Computed values

1. amorphous SiO2 with 4.1 OH per nm², tetrakis(ethylmethylamido)hafnium adsorbed on a full inhibitor layer of acetic acid (bound by AcOH + OH* → C2H3O2* + H2O; 3.4 per nm²), 1.45 nm² cell: ωB97M-V//r2SCAN+rVV10 (remark: not checked against measurements; one patch of a glass that a learned potential made; the slab has a lower form) molecular adsorption energy (negative if bound) -1.09 eV